According to DFT-r2SCAN, Ni3Co in P63/mmc (+2.4% biaxial strain in the (0001) plane) has a net magnetic moment μ of 1.1 Bohr magnetons per atom. In the lab, unstrained Ni3Co (Fm-3m) shows a saturation moment per atom of 0.9 μB (extrapolated to 0 K and infinite field, magnetic induction).